We ran PET-OMat-S (machine-learned potential) on SmCoGe (space group P4/nmm) (remark: without LO-TO splitting) and found that its highest zone-center phonon is 234 cm⁻¹.
When CuIr3 (space group I4/mmm, tetragonal) is calculated with GGA-PBEsol, the density of states within about 0.2 eV of the Fermi level is 0.958 states/eV per atom and the mean Fermi velocity is 4.086 10⁵ m/s.
When C6H14AgN4O12 (space group P-1, triclinic) ((001) in-plane biaxial strain of -1%) is calculated with HSE06+D3(BJ) (remark: doubtful: the average over energy may be far from the value at the Fermi level itself, and can even change the other way), the density of states within about 0.4 eV of the Fermi level is 0.076 states/eV per atom.
We ran B3PW91 on Cu2LiNa2FrP2 (space group C2/m, monoclinic) and found that its theoretical smallest direct gap is 1.812 eV and its median energy of the optical transitions is 4.319 eV.
We ran GGA-PBEsol on IrSrBa2Se6 (space group Fm-3m, cubic) and found that its volume is 28.8 Å³ per atom.
When C8H6O4 (space group P-1, triclinic) (pressure: 1 GPa) is calculated with HSE06+D3(BJ), the theoretical smallest direct gap is 3.730 eV.
We ran r²SCAN on BiNiIrSrSb (space group P4/nmm, tetragonal) and found that its volume is 22.0 Å³ per atom.
When PtCu3 (space group Pm-3m) is calculated with DFT-LDA, the density of states within about 0.2 eV of the Fermi level is 0.474 states/eV per atom and the mean Fermi velocity is 5.664 10⁵ m/s.
We ran SCAN on ZrNbB2 (space group Amm2, orthorhombic) and found that its density of states within about 0.2 eV of the Fermi level is 0.345 states/eV per atom and its mean Fermi velocity is 5.116 10⁵ m/s.
We ran HSE on NiCo2Fe (space group I-4m2, tetragonal) and found that its magnetic moment is 1.87 μB per atom.
We ran GGA-PBEsol on CuCo2 (space group I4/mcm, tetragonal) and found that its volume is 11.3 Å³ per atom.
We ran r²SCAN on CsCl-type InLa and found that its lattice constant a is 3.958 Å, its density is 6.793 g/cm³ and its mean distance to the nearest neighbour is 3.428 Å. In experiments on it, a = 3.985 Å (CsCl type, 298 K).